We ran DFT-PBEsol on the band of the rock of CH3 bonded to O (2 modes per cell) at the reacting site after the step O-H* + Hf(MeCp)2Me(OMe) → O-Hf(MeCp)Me(OMe)* + MeCpH on OH-terminated α-cristobalite SiO2(101) with 4.9 single Si-OH groups per nm² (computational cell 1.6 nm² in area) (remark: not checked against measurements; the product may have lower forms; rough, from few k-points) and found that its IR intensity per cell summed over both in-plane directions is 200 km/mol.

When the band of the N-H stretch of hydrogen-bonded NH bonded to two Si (one mode per cell) at the reacting site after the step N-H* + B2H6 → N-B2H5* + H2 on NH2/NH-terminated β-Si3N4(0001) (6.0 NH2 nm⁻², 6.0 NH nm⁻²) (computational cell 1.5 nm² in area) is calculated with DFT-PBEsol (remark: not checked against measurements; the product may have lower forms; rough, from few k-points), the IR intensity per cell summed over both in-plane directions is 430 km/mol.

When the band of the torsion of OH bonded to Si (mixed with the motion of the slab's own bonds; 5 modes per cell) at the reacting site before the step O-H* + HfCl4 → O-HfCl3* + HCl on fully OH-passivated Si(111) (one group on each first-layer atom) (computational cell 1.2 nm² in area) is calculated with DFT-PBEsol (remark: not checked against measurements; an idealized termination; less sure, as it couples to atoms that were held; rough, from few k-points), the IR intensity per cell summed over both in-plane directions is 8.0 km/mol.

We ran DFT-PBEsol on the band of the antisymmetric Pt-C stretch of CH3 bonded to Pt (mixed with the skeletal bend at CH bonded to two C and Pt; 3 modes per cell) at the reacting site after the step Pt(MeCp)Me3 → C9H15Pt* + H* (Pt(MeCp)Me3 dissociates at a C-H bond of the ring's methyl) on Ru(0001)-(2×2)-O (hcp hollow, 1/4 ML) (computational cell 1.0 nm² in area) (remark: not checked against measurements; the product may have lower forms) and found that its surface-normal component of the infrared intensity per cell is 19 km/mol.

When the band of the symmetric Mo-C stretch of CH3 bonded to three Mo (one mode per cell) at the reacting site after the step AlMe3 → AlMe2* + Me* on clean (110) surface of molybdenum (computational cell 1.1 nm² in area) is calculated with rev-vdW-DF2 (remark: not checked against measurements; the product may have lower forms), the surface-normal component of the infrared intensity per cell is 0.1 km/mol.